First-principles data

Formula & Functional & Remark & Adsorption energy from the free atom, once it has entered or rearranged the surface [eV] \\
\hline
single adatom of W on Al(111) with one quarter of its top-layer sites taken by Zr & r2SCAN+rVV10 & this method missed its lab check on metal adatoms; probably depends on the cell's size; functionals disagree on its spin; the added element's arrangement is assumed; one such structure, met by chance & -4.976 \\
single Os adatom on a WSe₂ monolayer & r2SCAN+rVV10 & this method missed its lab check on metal adatoms; one such structure, met by chance & -2.717 \\